{"formula": "Al-V co-doped m-HfO2 (P21/c), 3.12 cat% Al and 3.12 cat% V", "case": "no applied stress, one SQS realization with cell contents Hf30AlVO64", "xc": "r²SCAN+rVV10", "effective coordination number of O": 3.3, "average first-shell bond length of O [Å]": 2.101}
{"formula": "the gas-phase dissociative ionization e⁻ + WPhF5 → WPhF4⁺ + F + 2 e⁻", "xc": "r²SCAN-D4//ωB97X-D3(BJ)", "remark": "not checked against measurements", "0 K thermochemical limit for the reaction [eV]": 11.97}
{"formula": "gas-phase reaction Si(CH3)3(N(CH3)2) → Si(CH3)(N(CH3)2) + C2H6", "xc": "CCSD(T)//PBE0-D3(BJ)", "remark": "not checked against measurements", "ΔH_298K of reaction [kJ mol⁻¹]": 197.4}
{"formula": "CH3C(O)2N* dissociation to CH3C(O)N* + O* at the (111) surface of copper", "xc": "RPBE//rev-vdW-DF2", "remark": "not checked against measurements", "reaction energy for separately adsorbed reactants and products [eV]": -1.49}
{"formula": "polar orthorhombic (Pca21) Hf0.5Zr0.5O2 with Gd on 6.25% of the cation sites, Ge on 3.12% of the cation sites and compensating vacancies on 1.56% of the O sites", "case": "stress-free, one quasi-random Zr15Hf14Gd2GeO63 cell", "xc": "LDA", "remark": "not checked against measurements; 4f levels left out", "calculated VBM–CBM gap (counting any defect levels) [eV]": 3.7}
{"formula": "gaseous cyclo[CH2CH2CH2CH2CH2]", "case": "10 Pa in 100 Pa of N2", "xc": "unimolecular rate theory on r²SCAN-D4//PBE0-D3(BJ)", "remark": "the same calculation in ωB97M-V missed its lab check on main-group rates; faster routes may be missing", "decadic logarithm of the maximum total rate coefficient for single-step unimolecular decomposition in s⁻¹ at 100 °C": -34.8, "decadic logarithm of the maximum total rate coefficient for single-step unimolecular decomposition in s⁻¹ at 200 °C": -23.6, "decadic logarithm of the maximum total rate coefficient for single-step unimolecular decomposition in s⁻¹ at 300 °C": -16.3, "decadic logarithm of the maximum total rate coefficient for single-step unimolecular decomposition in s⁻¹ at 400 °C": -11.1, "lower bound on the temperature at which the total one-step unimolecular decomposition rate reaches 0.01 s⁻¹ [°C]": 700}
{"formula": "fluorinated wurtzite ZnO(10-10), with 11.9 F per nm²", "case": "surface O atom (bonded to H and 2 Zn; 1.7 Å below the adsorbate-free surface's top heavy atom) beside reacted HCOOH (split into CHO2 (on Zn) and H (on O)), adsorbed at an areal density of 0.75/nm²", "xc": "PBEsol ΔSCF on r²SCAN+rVV10 geometries", "remark": "its lab check passed, but had no case like this; the surface is metastable, as it has a lower form; other products may be lower", "O 1s binding energy (referenced to the vacuum level of the adsorbate-free surface, calibrated to one measured line) [eV]": 538.91, "O 1s core-level shift with respect to the substrate line [eV]": 1.71}
{"formula": "C5H12NO2S⁺ in water", "case": "singlet, protonated at amine N and carboxyl O; ligand, in any protonation state: L-methioninate", "xc": "ωB97M-V/SMD//B3LYP-D4 with no outer waters", "E_HOMO [eV]": -8.982, "orbital energy of the possibly diffuse LUMO [eV]": 0.781, "implicit solvation energy [kJ mol⁻¹]": -290.4, "molecular dipole moment referenced to the center of mass [D]": 8.43}
{"formula": "α-Al2O3", "sg": "R-3c", "case": "Ga on Al's site next to interstitial H, charge +1, C1 symmetry", "xc": "RPBE at r²SCAN's lattice", "length of the defect's H-O bond [Å]": 1.003, "H···A distance (A = nearest acceptor faced by the defect H, here O) [Å]": 1.712}
{"formula": "B_ad on free-standing ML 2H-WSe2", "xc": "r²SCAN+rVV10", "remark": "the same atoms are lower as another defect; not checked against measurements", "neutral-defect formation energy with μ_B from α-B [eV]": 4.17}
{"formula": "180° ferroelectric domain wall lying in the (10-10) plane of wurtzite ZnSe", "case": "IDB* model of the zigzag inversion domain boundary, ε_11 = ε_22 = +3% (3 = polar axis)", "xc": "r²SCAN+rVV10", "remark": "this method missed its lab check", "dilation across the domain wall [pm]": 9}
{"formula": "O2 on Ge(100)-(2×1) with each dimer atom capped by a single H", "case": "coverage 0.78 × 10¹⁴ cm⁻², molecular state", "xc": "RPBE-D3//r²SCAN+rVV10", "remark": "not checked against measurements; at best metastable, as a reacted form is lower in r2SCAN+rVV10; a bond of the surface opens", "adsorption energy (negative if bound) [eV]": -0.93}
{"formula": "antipolar orthorhombic (Pbca) HfO2 with Sr on 3.12% of the cation sites and compensating vacancies on 1.56% of the O sites", "case": "clamped to the polar phase's (001) plane at -3% biaxial strain, in its own lowest orientation, one quasi-random Hf31SrO63 cell", "xc": "r²SCAN+rVV10", "remark": "not checked against measurements", "smallest pseudocubic lattice constant [Å]": 4.872, "intermediate-length cell edge in the pseudocubic setting [Å]": 5.086, "length of the longest pseudocubic cell edge [Å]": 5.284}
{"formula": "the reaction CH2C(C)O* → CHC(C)O* + H* on Mo(321)", "xc": "rev-vdW-DF2", "remark": "this method missed its lab check", "activation energy (E_a) relative to the adsorbed reactant state [eV]": 0.50}
{"formula": "dissociative electron attachment to gas-phase HCO yielding CH⁻ + O", "xc": "ωB97M-V//ωB97X-D3(BJ)", "remark": "not checked against measurements", "0 K thermochemical limit for the reaction [eV]": 7.05}
{"formula": "bare Ru(0001) slab", "case": "bis(ethylcyclopentadienyl)ruthenium adsorbed on a full inhibitor layer of ethanol (bound by EtOH → C2H5O* + ½ H2; 5.7 per nm²), less one molecule per cell,, 1.57 nm² supercell", "xc": "r²SCAN+rVV10", "min. d(H···H) between adsorbate and inhibitor [Å]": 2.19, "Ru height of the precursor above the pristine layer's top heavy atom [Å]": 3.4, "q_Bader of the adsorbed molecule [e]": 0.01}